compound & symmetry & system & functional & remark & result \\
\hline
amorphous In-Ga oxide (In:Ga = 2:1) & - & In atom (bonded to 6 O; 3.41 Å from the defect) at interstitial H (charge +1; as a hydroxyl; nearest metals In at 2.5 Å, In at 2.6 Å, In at 2.7 Å, In at 2.7 Å and Ga at 3.2 Å) & DFT-r2SCAN & such values missed their lab check, which had only other elements; a learned potential made the glass & ¹¹⁵In quadrupolar coupling constant C_Q 309 MHz; quadrupole asymmetry parameter η 0.35 \\
HfZrO$_4$ & Pc, #7 & H–Ti defect pair ($\mathrm{H_{i}}$–$\mathrm{Ti_{Hf}}$), polar orthorhombic phase, Hf and Zr in alternate (001) planes, charge 0, C1 symmetry, atom: the defect's H, with 1 O, 1 Ti and 1 Zr as neighbours & DFT-r2SCAN & - & d(H···O) to the closest acceptor that O–H points towards 2.09 Å; oxygen–oxygen distance from the donor to the closest acceptor that its O–H bond points towards 2.78 Å; angle at H between the donor O and the nearest acceptor (O) that the O-H group faces 127 degrees \\
reaction CN* → C* + N* on Al/Co-terminated CoAl(110) precovered with 6.6 AlCl per nm² & - & surface cell area 0.91 nm² & optB88-vdW//rev-vdW-DF2 & not checked against measurements; an adsorbed state may be short-lived & reaction energy at infinite separation of the adsorbed species 0.46 eV \\
second transition state in the aqueous cleavage of the Si-O bond of Si(OH)3-OPO(OH)2 (a cluster model of phosphosilicate glass) by HF with HCl & - & 3 further explicit waters, etchant at 1 mol/L, its parts already together, associative path; at this point: Si-O breaks & ωB97M-V/SMD//B3LYP-D4 & - & Si-O Wiberg bond order (bond to the leaving group) 0.21; intrinsic atomic orbital (IAO) charge on the Si center 1.97 e; net atomic charge of the leaving O from IAO population analysis -0.99 e \\
m-HfO$_2$ & - & vacancy–W defect pair ($\mathrm{V_{Hf}}$–$\mathrm{W_{Hf}}$), total magnetic moment 1 μB for q = +1 and 0 μB for q = 0, metastable configuration at q = 0 & DFT-r2SCAN & one charge is never the lowest (negative U); this method missed its lab check & trap level E$_t$ − E$_v$ (0/1+) 1.01 eV; trap depth E$_c$ − E$_t$ (0/1+) 3.57 eV \\
clean Ni(111) & - & surface Ni atom (bonded to H and 9 Ni, and to N of the adsorbate; 0.2 Å above the adsorbate-free surface's top heavy atom) beside the adsorbed product of the step NH3 → NH2* + H* (NH3 dissociates at a bond to H), 1.20 nm⁻² coverage & r²SCAN+rVV10 & the product may have lower forms & Ni–H bond length 1.72 Å; shortest Ni–Ni bond length 2.45 Å; maximum Ni–Ni bond length 2.59 Å; Ni–N bond length to the adsorbate 1.94 Å \\
uncoated rutile-phase GeO$_2$(110) & - & ordered monolayer of the phosphonic acid C6H7O3P (R-PO(OH)2 → RPO3H* + H*, R = phenyl, H* on a surface anion), Γ = 2.8 molecules nm⁻², 1/cell & rev-vdW-DF2 & this kind of calculation missed its lab check; sensitive to the slab's thickness; such tilts were far too large & off-normal tilt of the molecular chains 37 degrees \\
unpassivated diamond (100) 2×1 with symmetric dimers & - & surface C atom (bonded to 3 C, and to Si of the adsorbate; 0.1 Å above the adsorbate-free surface's top heavy atom) beside reacted SiH4 (split into SiH3 (on C) and H (on C)), 0.99 nm⁻² coverage & r²SCAN on r²SCAN+rVV10 geometries & other products may be lower & ground-state Bader charge of C -0.61 e; q$_{Bader}$(C) with the core hole (hole charge included) -1.18 e \\
SnF$_4$(001) facet & - & reaction Sn(tfac)* + F* + Htfac(g) → Sn(tfac)2* + HF(g) (tfac = trifluoroacetylacetonate) at a top Sn atom (originally bonded to 6 F), 1.65 nm² surface cell & r²SCAN+rVV10 & not checked against measurements & reaction energy of the ligand's uptake 0.12 eV \\
a single Sn adatom on monolayer h-BN & - & - & r²SCAN+rVV10 & this method missed its lab check on metal adatoms & adatom binding energy relative to the free atom (negative = bound) -0.553 eV \\
the aqueous oxidation of the Si-H bond of Si(OH)3-H by H2O2 with NH3 & - & 3 further explicit waters, etchant at 1 mol/L, its parts already together, multistep oxidation & ωB97M-V/SMD//B3LYP-D4 & this method missed its lab check; probably too high, as this functional overestimates saddles with a long O-O bond & ΔE$_{TS2}$ vs. isolated reactants, H-O formation + Si-H scission + O-O scission + H transfer 19.2 kJ/mol \\
Si$_2$N$_2$O & - & primary Si recoil, sinoite structure with axes ordered c < b < a, struck atom with 3 N and 1 O neighbours, 200-atom supercell at 0 K, kicked along [0.4 -1 0.14], 32° from pointing at a bonded neighbour, on a path that misses the Si atom 3.0 Å ahead by 0.5 Å, one trajectory after a 56.3 eV recoil & r²SCAN molecular dynamics & - & recoil atom kinetic energy after 3.44 fs 45.07 eV; recoil atom kinetic energy after 5.24 fs 34.70 eV; recoil atom kinetic energy after 7.24 fs 28.68 eV; recoil atom kinetic energy after 11.14 fs 18.07 eV; recoil atom kinetic energy after 17.09 fs 2.65 eV; recoil atom kinetic energy after 24.18 fs 0.33 eV \\
amorphous indium gallium oxide with an atomic In:Ga ratio of 1:2 & - & O atom (bonded to 1 In and 2 Ga; 3.19 Å from the defect) at interstitial H (charge -1; as a hydroxyl; nearest metals Ga at 2.5 Å, In at 2.7 Å, Ga at 2.8 Å, Ga at 3.0 Å and In at 3.1 Å) & DFT-r2SCAN & not checked against measurements; a learned potential made the glass; metals trap two of the electrons, and in HSE06 such forms are almost never as stable as charge +1; without the cell's charged background, about 0.2 eV higher per unit of positive charge; with the core hole its sign may differ & initial-state O 1s core-level binding energy shift relative to the O average in the defect-free film -0.70 eV; change in the atom's initial-state O 1s binding energy on introducing the defect 0.00 eV \\
Si_Al near the a-Al$_2$O$_3$/a-InGaZnO$_4$ interface & - & 0.9 angstroms inside the Al$_2$O$_3$ (amorphous) from interface 1 & TASK & one site in one model; shallow levels aren't counted & only stable charge state within the gap of amorphous InGaZnO$_4$ 1 e \\
otherwise clean Si(001)-2×1, with one Sb atom in the nearest like top site that isn't bonded to the site & - & reaction Cl* + H* → HCl(g) (recombinative desorption) at neighbouring atoms of two dimers in one row (Si-Cl and Si-H), 2.36 nm² cell & r²SCAN+rVV10 & - & zero-point vibrational energy (ZPVE) correction to the reaction energy for forming the separated products -0.09 eV \\
reaction Al(CH3)2Cl* → Al(CH3)Cl* + CH3* on Al-terminated γ-TiAl(110) precovered with 4.4 N(CH3)2 per nm² & - & surface cell area 1.37 nm² & r²SCAN+rVV10//rev-vdW-DF2 & the same calculation in rev-vdW-DF2 missed its lab check on clean surfaces' barriers; the slab's lower magnetic state isn't used & forward activation barrier from the adsorbed reactant 0.82 eV; apparent activation energy relative to the gas-phase reactant 0.25 eV \\